Sr2AuAs (space group R-3m, #166) | SCAN (remark: doubtful: it includes the strain energy of another functional's geometry) | ΔE_f -1.1 eV per atom
Sr2Sc2O2S3 (space group C2/m) | r2SCAN meta-GGA | ΔE_f -2.8 eV per atom
CaGaAlS4 (space group Cmcm) | TM (remark: doubtful: the cell isn't fully relaxed) | ΔE_f -1.3 eV per atom
CaInAsO (space group P6_3mc, #186) | r2SCAN+D3(BJ)-ATM | ΔE_f -1.6 eV per atom
SrCa3Pb6Ga2 (space group R3m, #160) | r2SCAN+SOC | ΔE_f -0.4 eV per atom
TiPdSi (space group F-43m) | DFT-LDA | ΔE_f -0.7 eV per atom
In2Ga4As3Sb3 (space group P3m1) | DFT-LDA (remark: doubtful: it includes the strain energy of another functional's geometry) | ΔE_f -0.2 eV per atom
AlGaS2 (space group Cm, #8) | PET-OMat-S+D3(BJ) (machine-learned potential) | ΔE_f -0.8 eV per atom
CrRh2Sn (space group I4/mmm, #139) | SevenNet-0 (machine-learned potential) | ΔE_f -0.3 eV per atom
Pt3In2Te2 (space group R-3m, #166) | AM05 (remark: doubtful: it includes the strain energy of another functional's geometry) | ΔE_f -0.3 eV per atom
CsLiH2 (space group R3m) | optB88-vdW | ΔE_f -0.1 eV per atom
In5N2PAs2 (space group R3m, #160) | r2SCAN+SOC (remark: doubtful: it includes the strain energy of another functional's geometry) | ΔE_f -0.1 eV per atom